[SCAN+rVV10] tetragonal Ca4Cu [P-42_1c] (remark: doubtful: it includes the strain energy of another functional's geometry): enthalpy of formation = 0.01 eV per atom
[GGA-PBEsol] orthorhombic V3GaC [Cmcm]: enthalpy of formation = -0.48 eV per atom